Computed values

MgGeN2 (P3m1) by MACE-MPA-0 (machine-learned potential) => shear modulus (Hill average) 67.71 GPa, Young's modulus (Hill average) 172.9 GPa, elastic constant C11 227.2 GPa, elastic constant C12 83.29 GPa, elastic constant C13 68.95 GPa, elastic constant C33 266.5 GPa